SrBaPCl (R3m, rhombohedral) / optB88-vdW (remark: without LO-TO splitting) / highest zone-center phonon frequency: 235 cm⁻¹
Pt2Zr3Mg (P4/mmm, tetragonal) / PBEsol / lowest optical phonon at the zone centre (negative if imaginary): 62.50 cm⁻¹
In2TaNbO8 (P2) / PBEsol / median energy of the optical transitions: 6.878 eV
ZrHfMg2N4 (P2/m, monoclinic) / r2SCAN / formation energy: -1.6 eV per atom